Computed values

1. trigonal MoSiC2 (space group P3m1), phosphorus substitutional on carbon (site 4 of 6), 1 in 24: PET-MAD-S 1.6 (machine-learned potential) substitution energy -0.28 eV